Calculated properties

When hexagonal Pd3Co (space group P6_3/mmc) (lattice parameters set to CoNi3 values) is calculated with DFT (r2SCAN), the density of states within about 0.2 eV of the Fermi level is 0.888 states/eV per atom, the spin polarisation near the Fermi level is -72.00 % and the largest spin moment on one atom is 2.001 μB. In the lab, unstrained Pd3Co (phase not stated) shows an ordered moment of 1.92 μB (for Co, neutron diffraction). When cubic barium titanate (space group Pm-3m) (+1.6% biaxial strain in (001), no Poisson relaxation) is calculated with hybrid DFT (HSE06), the calculated smallest direct gap is 3.084 eV. As measured, unstrained BaTiO3 (Pm-3m) has a band gap of 3.41 eV (thermal gap from high-temperature equilibrium conductivity (above 600 C), conductivity minimum vs PO2). We ran DFT-LDA on cubic germanium tetrabromide (space group P-43m) (remark: doubtful) and found that its hole mass (harmonic mean over directions) is 2.278 m_e. When CdZnO2 (space group Cm) (Cm order with 44% unlike pairs) is calculated with DFT (PBEsol), the energy relative to the Cm order with 61% unlike pairs is 23.05 meV/atom. We ran DFT (r2SCAN) on Mn2AlC2 (space group Cmmm) (on the lattice of Mn2AlB2) and found that its net magnetic moment is 0.70 μB/atom. We ran DFT-LDA on an isolated sheet of CdSiS3 (remark: doubtful) and found that its work function is 5.07 eV. When Ca2AgIn (space group Amm2) is calculated with DFT (PBEsol), the density is 4.575 g/cm³, the mean distance to the nearest neighbour is 3.042 Å, the lattice constant a is 4.882 Å, the lattice constant b is 3.887 Å, the lattice constant c is 11.58 Å and the mean distance from the In site to its 9 nearest neighbours is 3.161 Å. We ran DFT (PBE) on Ti3Nb3Al2C4 (space group P3m1) (-2% uniaxial strain along [11-20]) and found that its density of states within about 0.4 eV of the Fermi level is 0.314 states/eV per atom. We ran MACE-MPA-0+D3(BJ) (machine-learned potential) on tetragonal As2OSe2 (space group P4/nmm) and found that its lowest optical phonon at the zone centre (negative if imaginary) is -176.6 cm⁻¹. We ran GFN1-xTB (tight binding) on wurtzite AlAs (space group P63mc) (+3% biaxial strain in the (0001) plane, other dimensions held) and found that its energy relative to the unstrained cell is 17.76 meV/atom and its mean in-plane stress, positive in tension is 4.046 GPa. We ran PET-OMat-S (machine-learned potential) on tetragonal IrPtGeSi (space group P4mm) (remark: without LO-TO splitting) and found that its highest zone-center phonon frequency is 327 cm-1. We ran DFT (PBE) on cubic RuPbO3 (space group Pm-3m) and found that its volume is 12.6 Å³/atom. We ran DFT (r2SCAN) on cubic manganese selenide (space group Fm-3m) and found that its density of states within about 0.2 eV of the Fermi level is 0.073 states/eV per atom, its spin polarisation near the Fermi level is 19.62 % and its largest spin moment on one atom is 4.530 μB. We ran PBE0@PBE on an isolated sheet of gallium selenide (in-plane εxx = εyy = +1.5%) and found that its calculated smallest direct gap is 3.211 eV. We ran DFT (PBE) on an isolated sheet of NbVS4 (-2% uniaxial strain along the shortest lattice vector) and found that its density of states within about 0.2 eV of the Fermi level is 0.442 states/eV per atom, its spin polarisation near the Fermi level is -20.66 %, its largest spin moment on one atom is 0.991 μB, its energy relative to the unstrained cell is 3.692 meV/atom and its uniaxial stress, positive in tension is -1.863 N/m. We ran MACE-MPA-0 (machine-learned potential) on Ti3Cr2N5 (space group C2/m) (+0.8% biaxial strain in the (010) plane) and found that its volume is 9.1 Å³/atom. We ran DFT (PBE) on rhombohedral WTiN2 (space group R-3m) and found that its lattice constant a is 3.007 Å, its lattice constant c is 15.19 Å, its density is 10.88 g/cm³ and its mean distance to the nearest neighbour is 2.133 Å. We ran DFT (r2SCAN) on Li2SrTa2O7 (space group I4/mmm) (+2.4% biaxial strain in the (001) plane) and found that its energy relative to the unstrained cell is 15.21 meV/atom and its mean in-plane stress, positive in tension is 8.426 GPa. We ran DFT (r2SCAN) on Ba3SnTi2O9 (space group P4/mmm) (at 8 GPa) and found that its calculated smallest direct gap is 2.387 eV. We ran DFT (PBE) on hexagonal Ba6GeN2Te (space group P-6m2) (-1% (0001) biaxial strain) and found that its volume is 33.3 Å³/atom. When cubic GaGe (space group F-43m) is calculated with DFT (PBE) (remark: without LO-TO splitting), the highest zone-center phonon frequency is 188 cm-1. We ran GW (G0W0@PBEsol) on trigonal ordered LiCl0.5Br0.5 (space group P3m1) (-1% (0001) biaxial strain) and found that its calculated band gap is 7.67 eV. We ran DFT-LDA on rhombohedral AlIn5N6 (space group R3) and found that its calculated band gap is 0.28 eV. We ran DFT (r2SCAN) on orthorhombic NbTiSi4 (space group F222) (under uniaxial strain of +0.8% in the [100] direction) and found that its calculated band gap is 0.00 eV.